At the Boltzmann equation in r2SCAN level, NbPO2N2 [I41md] (temperature: 300) shows an average κL (r2SCAN, 300 K) of 20.1 W/mK, a r2SCAN BTE phonon thermal conductivity κph in the direction of poorest heat conduction at 300 K of 18.52 W/mK, a highest-to-lowest directional ratio of lattice thermal conductivity κl at 300 K obtained by solving the BTE with r2SCAN force constants of 1.26, a mean relative phonon linewidth at 300 K (BTE, r2SCAN) of 0.77 % and a coherence fraction κC/(κP + κC) at 300 K from r2SCAN BTE calculations of 1.69 %.
At the Boltzmann equation in r2SCAN level, tetragonal BeAl₂SiP₄ [I4̄, #82] (temperature: 300) shows an average κL (r2SCAN, 300 K) of 83.3 W/mK, a r2SCAN BTE phonon thermal conductivity κph in the direction of poorest heat conduction at 300 K of 76.53 W/mK, a highest-to-lowest directional ratio of lattice thermal conductivity κl at 300 K obtained by solving the BTE with r2SCAN force constants of 1.13, a mean relative phonon linewidth at 300 K (BTE, r2SCAN) of 0.27 % and a coherence fraction κC/(κP + κC) at 300 K from r2SCAN BTE calculations of 0.09 %.